1. α-cristobalite SiO2(101) surface with 4.9 single silanol groups per nm², C atom (in a molecule with no bond to the surface; bonded to 3 H and N; one of 8 alike) of intact adsorbed Sn(NMe2)4, adsorbed at an areal density of 0.61/nm²: r2SCAN ΔSCF on r2SCAN+rVV10 geometries (remark: its lab check passed, but had no case like this) BE(C 1s) relative to E_vac of the surface prior to adsorption (single-line experimental calibration) 291.69 eV